Calculated properties

Formula & Symmetry & Theory & Splitting of the top two valence bands [eV] \\
\hline
Rb6HBr3Cl2 & No. 12 & r2SCAN+rVV10 & 1.41 \\
Sn(PF6)F & P1 & r2SCAN+rVV10 & 0.38 \\
Li3LaAs2 & No. 164 & r2SCAN meta-GGA & 0.00 \\
Hg5O4Br2 & No. 72 & r2SCAN meta-GGA & 0.00 \\
LiY3Si2O8F2 & No. 15 & r2SCAN meta-GGA & 0.03 \\
C30H32N2O2S2Si2 & No. 2 & r2SCAN+rVV10 & 0.19 \\
CsCdAs & No. 129 & r2SCAN+rVV10 & 0.00 \\
C19H31ClN2O & No. 1 & r2SCAN+rVV10 & 0.16 \\
Ca3Er2UN6 & No. 12 & r2SCAN meta-GGA & 0.01 \\
Ag3AuO2 & R-3m & r2SCAN meta-GGA & 0.00 \\
KAu3SeS & No. 156 & r2SCAN+rVV10 & 0.00 \\
Ag2S & No. 129 & r2SCAN+rVV10 & 0.00 \\
ordered Ag3Ta0.5Nb0.5S4 & No. 115 & r2SCAN+rVV10 & 0.00 \\
hexagonal RbMgF3 & No. 194 & r2SCAN meta-GGA & 0.00 \\
K3HgZn2F9 & P-3m1 & r2SCAN meta-GGA & 0.00 \\
RbTl2SbO4 & Cm & r2SCAN meta-GGA & 0.53 \\